Simulation summary

Q: What does BEEF-vdW give for the (110) surface of TiNb2Cu (P4mm) (9.2 Å film)?
A: The work function is 4.52 eV.

Task: estimate the PBEsol result for the (110) facet of NiPdSb (F-43m, no. 216) (8.3 Å thick film).
Answer: surface energy 1.26 J/m2